DFT results

## amorphous-phase Sc<sub>2</sub>O<sub>3</sub>, one Kr atom
transition-state theory on PBE0-D3(BJ) on r2SCAN+rVV10 geometries results
remark: not checked against measurements; a learned potential made the glass; uncertain by an order of magnitude or more; a real film may be far more permeable; in some cells a lower path may be missing, or counted from a lower form of the glass, or one of the path's saddles is unconfirmed, so the barrier may be too low
5-cell median of log₁₀ permeability at 25 °C in the dilute limit, with permeability in mol·m/(m²·s·Pa): -112.3
5-cell median of log₁₀ permeability at 200 °C in the dilute limit, with permeability in mol·m/(m²·s·Pa): -76.1
5-cell median of log₁₀ permeability at 400 °C in the dilute limit, with permeability in mol·m/(m²·s·Pa): -57.7

## amorphous-phase Nb<sub>2</sub>O<sub>5</sub>, one N2 molecule, at one cell's bottleneck, in a ring of 5 Nb and 5 O atoms, centred 1.98 Å from the nearest atom of the undisturbed glass, closest contact N to O 2.29 Å
transition-state theory on r2SCAN+rVV10 results
remark: not checked against measurements; a learned potential made the glass; bonds of the glass change; uncertain by an order of magnitude or more; a real film may be far more permeable
log10 of that cell's dilute-gas permeability in mol/(m s Pa) at 25 °C: -60.7
log10 of that cell's dilute-gas permeability in mol/(m s Pa) at 200 °C: -44.1
log10 of that cell's dilute-gas permeability in mol/(m s Pa) at 400 °C: -35.6

## amorphous-phase Na<sub>2</sub>Si<sub>2</sub>O<sub>5</sub>, one H2O molecule, at one cell's bottleneck, in a ring of 1 Na, 6 Si and 7 O atoms, centred 1.18 Å from the nearest atom of the undisturbed glass, closest contact H to O 1.43 Å
transition-state theory on r2SCAN+rVV10 results
remark: not checked against measurements; a learned potential made the glass; bonds of the glass change; may hold only below about 10^-8 Pa; for the intact gas, which may also react with the glass; one of the path's saddles is unconfirmed, so the barrier may be too low; a lower path may be missing; uncertain by an order of magnitude or more; a real film may be far more permeable
log10 of that cell's dilute-gas permeability in mol/(m s Pa) at 25 °C: -19.3

## amorphous-phase Al<sub>3</sub>O<sub>3</sub>N, one Kr atom
transition-state theory on r2SCAN on r2SCAN+rVV10 geometries results
remark: not checked against measurements; a learned potential made the glass; uncertain by an order of magnitude or more; a real film may be far more permeable; in some cells a lower path may be missing, or what the saddle joins is unconfirmed, or the top is approximate, as no saddle converged, or the gas only turns or shifts at the saddle, or one of the path's saddles is unconfirmed, so the barrier may be too low
5-cell median of log₁₀ permeability at 25 °C in the dilute limit, with permeability in mol·m/(m²·s·Pa): -133.8
5-cell median of log₁₀ permeability at 200 °C in the dilute limit, with permeability in mol·m/(m²·s·Pa): -89.8
5-cell median of log₁₀ permeability at 400 °C in the dilute limit, with permeability in mol·m/(m²·s·Pa): -67.4

## amorphous-phase TiSi<sub>2</sub>O<sub>6</sub>, one HCl molecule, at one cell's bottleneck, in a ring of 3 Ti, 3 Si and 6 O atoms, centred 2.05 Å from the nearest atom of the undisturbed glass, closest contact H to O 2.16 Å
transition-state theory on r2SCAN+rVV10 results
remark: not checked against measurements; a learned potential made the glass; for the intact gas, which may also react with the glass; uncertain by an order of magnitude or more; a real film may be far more permeable
log10 of that cell's dilute-gas permeability in mol/(m s Pa) at 200 °C: -32.5
log10 of that cell's dilute-gas permeability in mol/(m s Pa) at 400 °C: -27.4
log10 of that cell's dilute-gas permeability in mol/(m s Pa) at 900 °C: -22.2

## amorphous-phase La<sub>2</sub>Si<sub>2</sub>O<sub>7</sub>, one Kr atom
transition-state theory on r2SCAN on r2SCAN+rVV10 geometries results
remark: not checked against measurements; a learned potential made the glass; uncertain by an order of magnitude or more; a real film may be far more permeable; in some cells a lower path may be missing, or the top is approximate, as no saddle converged, or what the saddle joins is unconfirmed, or one of the path's saddles is unconfirmed, so the barrier may be too low, or the energy may include a settling of the glass, or the gas only turns or shifts at the saddle
5-cell median of log₁₀ permeability at 25 °C in the dilute limit, with permeability in mol·m/(m²·s·Pa): -77.8
5-cell median of log₁₀ permeability at 200 °C in the dilute limit, with permeability in mol·m/(m²·s·Pa): -54.4
5-cell median of log₁₀ permeability at 400 °C in the dilute limit, with permeability in mol·m/(m²·s·Pa): -42.5
5-cell median of log₁₀ permeability at 900 °C in the dilute limit, with permeability in mol·m/(m²·s·Pa): -30.5

## amorphous-phase SnO<sub>2</sub>, one He atom, at one cell's bottleneck, in a ring of 4 Sn and 4 O atoms, centred 1.56 Å from the nearest atom of the undisturbed glass, closest contacts He to O 1.96 Å and He to O 2.04 Å
transition-state theory on r2SCAN+rVV10 results
remark: not checked against measurements; a learned potential made the glass; uncertain by an order of magnitude or more; a real film may be far more permeable
log10 of that cell's dilute-gas permeability in mol/(m s Pa) at 25 °C: -44.3
log10 of that cell's dilute-gas permeability in mol/(m s Pa) at 200 °C: -32.9
log10 of that cell's dilute-gas permeability in mol/(m s Pa) at 400 °C: -27.1

## amorphous-phase Ta<sub>3</sub>N<sub>5</sub>, one H2 molecule
transition-state theory on r2SCAN on r2SCAN+rVV10 geometries results
remark: not checked against measurements; a learned potential made the glass; for the intact gas, which may also react with the glass; may be too low, as a cell with no path isn't counted; uncertain by an order of magnitude or more; a real film may be far more permeable
2-cell median of log₁₀ permeability at 25 °C in the dilute limit, with permeability in mol·m/(m²·s·Pa): -47.5
2-cell median of log₁₀ permeability at 200 °C in the dilute limit, with permeability in mol·m/(m²·s·Pa): -35.0
2-cell median of log₁₀ permeability at 400 °C in the dilute limit, with permeability in mol·m/(m²·s·Pa): -28.7

## amorphous-phase As<sub>2</sub>Se<sub>3</sub>, one H2O molecule, one amorphous cell, at the diffusion path's bottleneck, nearest atom 2.18 Å from its center in the gas-free matrix, minimum penetrant–matrix distance H–Se 2.28 Å
transition-state theory on r2SCAN+rVV10 results
remark: not checked against measurements; a learned potential made the glass; uncertain by an order of magnitude or more; a real film may be far more permeable
log10 of that cell's dilute-gas permeability in mol/(m s Pa) at 200 °C: -15.3
log10 of that cell's dilute-gas permeability in mol/(m s Pa) at 400 °C: -15.2

## amorphous-phase GeS<sub>2</sub>, one H2O molecule, one amorphous cell, at the diffusion path's bottleneck, nearest atom 2.97 Å from its center in the gas-free matrix, minimum penetrant–matrix distance H–S 2.76 Å
transition-state theory on r2SCAN+rVV10 results
remark: not checked against measurements; a learned potential made the glass; what the saddle joins is unconfirmed; the top is approximate, as no saddle converged; uncertain by an order of magnitude or more; a real film may be far more permeable
log10 of that cell's dilute-gas permeability in mol/(m s Pa) at 200 °C: -12.2
log10 of that cell's dilute-gas permeability in mol/(m s Pa) at 400 °C: -12.4

## amorphous Y2Si2O7, one N2 molecule, at one cell's bottleneck, in a ring of 2 Y, 3 Si and 5 O atoms, centred 1.71 Å from the nearest atom of the undisturbed glass, closest contact N to O 2.18 Å
transition-state theory on r2SCAN+rVV10 results
remark: not checked against measurements; a learned potential made the glass; uncertain by an order of magnitude or more; a real film may be far more permeable
log10 of that cell's dilute-gas permeability in mol/(m s Pa) at 25 °C: -58.9
log10 of that cell's dilute-gas permeability in mol/(m s Pa) at 200 °C: -42.9
log10 of that cell's dilute-gas permeability in mol/(m s Pa) at 400 °C: -34.8
log10 of that cell's dilute-gas permeability in mol/(m s Pa) at 900 °C: -26.5

## amorphous SiBCN with 8% H (modelled as Si28B24N54C8H10), one Xe atom, at one cell's bottleneck, in a ring of 8 Si, 3 B and 11 N atoms, centred 1.71 Å from the nearest atom of the undisturbed glass, closest contact Xe to H 2.51 Å
transition-state theory on r2SCAN+rVV10 results
remark: not checked against measurements; the glass is a bond-switching model; uncertain by an order of magnitude or more; a real film may be far more permeable
log10 of that cell's dilute-gas permeability in mol/(m s Pa) at 25 °C: -71.2
log10 of that cell's dilute-gas permeability in mol/(m s Pa) at 200 °C: -50.2
log10 of that cell's dilute-gas permeability in mol/(m s Pa) at 400 °C: -39.6

## x = 1.75 composition of a-SiOₓ modeled by Si<sub>40</sub>O<sub>70</sub>, one triplet O2 molecule, at one cell's bottleneck, in a ring of 7 Si and 7 O atoms, centred 1.9 Å from the nearest atom of the undisturbed glass, closest contact O to O 2.48 Å
transition-state theory on r2SCAN+rVV10 results
remark: not checked against measurements; the glass is a bond-switching model; the search can miss sites where the gas takes an electron or reacts; uncertain by an order of magnitude or more; a real film may be far more permeable
log10 of that cell's dilute-gas permeability in mol/(m s Pa) at 200 °C: -24.9
log10 of that cell's dilute-gas permeability in mol/(m s Pa) at 400 °C: -22.0
log10 of that cell's dilute-gas permeability in mol/(m s Pa) at 900 °C: -19.0

## amorphous-phase HfO<sub>2</sub>, one triplet O2 molecule
transition-state theory on rev-vdW-DF2 on r2SCAN+rVV10 geometries results
remark: not checked against measurements; a learned potential made the glass; the search can miss sites where the gas takes an electron or reacts; for the intact gas, which may also react with the glass; may be too low, as a cell with no path isn't counted; uncertain by an order of magnitude or more; a real film may be far more permeable; in some cells the gas only turns or shifts at the saddle, or the gas is partly an ion, which semilocal DFT favours, or some of the gas's spin passes to the glass, or a lower path may be missing, or the top is approximate, as no saddle converged
4-cell median of log₁₀ permeability at 25 °C in the dilute limit, with permeability in mol·m/(m²·s·Pa): -73.9
4-cell median of log₁₀ permeability at 200 °C in the dilute limit, with permeability in mol·m/(m²·s·Pa): -52.4
4-cell median of log₁₀ permeability at 400 °C in the dilute limit, with permeability in mol·m/(m²·s·Pa): -41.5

## amorphous HfAl2O5, one H2 molecule, at one cell's bottleneck, centred 1.61 Å from the nearest atom of the undisturbed glass, closest contact H to O 1.74 Å
transition-state theory on r2SCAN+rVV10 results
remark: not checked against measurements; a learned potential made the glass; bonds of the glass change; for the intact gas, which may also react with the glass; one of the path's saddles is unconfirmed, so the barrier may be too low; uncertain by an order of magnitude or more; a real film may be far more permeable
log10 of that cell's dilute-gas permeability in mol/(m s Pa) at 25 °C: -54.3
log10 of that cell's dilute-gas permeability in mol/(m s Pa) at 200 °C: -39.4
log10 of that cell's dilute-gas permeability in mol/(m s Pa) at 400 °C: -31.8